We ran SCAN+rVV10 on rhombohedral CoTiGe₂Si₂ (R3m) and found that its near-Fermi-level density of states (DOS, window half-width ≈ 0.2 eV) is 0.312 states/eV per atom.

When tetragonal ScB₄N₅ (I-4m2) is calculated with r²SCAN, the near-Fermi-level density of states (DOS, window half-width ≈ 0.2 eV) is 0.091 states/eV per atom.

We ran HSEsol on rhombohedral Cu₃PtTa₂ (R-3m) and found that its near-Fermi-level density of states (DOS, window half-width ≈ 0.2 eV) is 0.532 states/eV per atom.

When Sr2Ru4Ge2AsP (Amm2) (+2% biaxial strain in the (100) plane, other dimensions held) is calculated with HSEsol+SOC (remark: doubtful), the near-Fermi-level density of states (DOS, window half-width ≈ 0.2 eV) is 0.321 states/eV per atom.

When cubic Co₃ZrB (Pm-3m) is calculated with r²SCAN, the near-Fermi-level density of states (DOS, window half-width ≈ 0.2 eV) is 0.296 states/eV per atom.

When trigonal Al₂NiAg₃La₂ (P3m1) is calculated with r2SCAN+rVV10, the near-Fermi-level density of states (DOS, window half-width ≈ 0.2 eV) is 0.699 states/eV per atom.

When ReFeB2 (Amm2) is calculated with GGA-PBEsol, the near-Fermi-level density of states (DOS, window half-width ≈ 0.2 eV) is 0.634 states/eV per atom, the ⟨vF⟩ is 3.195 10⁵ m/s, the near-EF spin polarization is -39.95 %, the modulus of rigidity (Hill average) is 147.4 GPa, the isotropic Young's modulus in the Voigt–Reuss–Hill (VRH) scheme is 386.0 GPa and the highest spin moment of any atom is 1.365 μB.

We ran SCAN+rVV10 on YAuZnIn (F-43m) (on the lattice of ScAuZnIn) and found that its near-Fermi-level density of states (DOS, window half-width ≈ 0.2 eV) is 0.246 states/eV per atom and its ⟨vF⟩ is 10.59 10⁵ m/s.